First-principles data

β-Si3N4(0001) with 6.0 NH2 and 6.0 NH per nm², etch step (*N)2Si(OH)2 + H2O(g) → (*N)Si(OH)3 + *NH (H2O breaking the Si-N back bond; once the site has reacted with 1 H2O; the site also has a dative bond to *NH2), 1.50 nm² cell | r2SCAN+rVV10 (remark: other bonds change too) | length of the new Si-O bond in the product 1.63 Å | length of the new N-H bond in the product 1.02 Å
a-SiO₂ with a surface OH coverage of 4.1 per nm², reaction O-H* + Si2Cl6 → O-SiCl3* + SiHCl3, slab cell with a surface area of 1.45 nm² | r2SCAN+rVV10 (remark: one patch of a glass that a learned potential made; the slab has a lower form) | length of the new Si-O bond in the product 1.60 Å
a-HfO₂ with a surface OH coverage of 6.7 per nm², reaction SiMe2(nBu)(NMe2) → SiMe2(nBu)* + NMe2* (SiMe2(nBu)(NMe2) = butyl(dimethylamino)dimethylsilane), slab cell with a surface area of 1.19 nm² | r2SCAN+rVV10 (remark: one patch of a glass that a learned potential made) | length of the new Si-O bond in the product 1.73 Å | length of the new N-Hf bond in the product 2.14 Å
a-Al₂O₃ with a surface OH coverage of 7.2 per nm², reaction SiMe3(NMe2) → SiMe3* + NMe2* (SiMe3(NMe2) = (dimethylamino)trimethylsilane), slab cell with a surface area of 1.11 nm² | r2SCAN+rVV10 (remark: one patch of a glass that a learned potential made; the slab has a lower form) | length of the new Si-O bond in the product 1.78 Å | length of the new N-Al bond in the product 1.82 Å
hydrogen-passivated Si(100)-2×1 surface with one hydrogen atom on each dimer atom, etch step (*Si)2(*SiH)Si(OH) + H2O(g) → (*Si)(*SiH)Si(OH)2 + *SiH (H2O breaking the Si-Si back bond), 1.18 nm² slab model | r2SCAN+rVV10 | length of the new Si-O bond in the product 1.66 Å | length of the new Si-H bond in the product 1.49 Å
(0001) facet of wurtzite-type ZnO bearing 5.6 bridging hydroxyl (OH) groups per square nanometer, reaction O-H* + SiMe3(NMe2) → O-SiMe3* + HNMe2 (SiMe3(NMe2) = (dimethylamino)trimethylsilane), slab cell with a surface area of 1.08 nm² | r2SCAN+rVV10 (remark: the polar slab has an unscreened field) | length of the new Si-O bond in the product 1.61 Å
OH-terminated amorphous InGaZnO₄ (6.9 OH/nm²), reaction O-SiH2I* + H2O → O-SiH2(OH)* + HI (co-reactant's ligand exchange; following O-H* + SiH2I2 → O-SiH2I* + HI; the grafted Si is bonded to one O of the surface), lateral cell area of 1.16 nm² | r2SCAN+rVV10 (remark: one patch of a glass that a learned potential made) | length of the new Si-O bond in the product 1.67 Å | length of the new H-O bond in the product 0.97 Å
amorphous Si₂N₂O functionalized with NH₂ at 1.7/nm², OH at 3.4/nm² and NH at 3.4/nm², reaction O-H* + SiMe3(NMe2) → O-SiMe3* + HNMe2 (SiMe3(NMe2) = (dimethylamino)trimethylsilane), slab cell with a surface area of 1.18 nm² | r2SCAN+rVV10 (remark: its edge-sharing tetrahedra may be unusually reactive; one patch of a glass that a learned potential made; the slab has a lower form) | length of the new Si-O bond in the product 1.65 Å